First-principles data

According to PBEsol, Cd₂GeSe₄ (space group Fmm2) has a median energy of the optical transitions of 4.494 eV.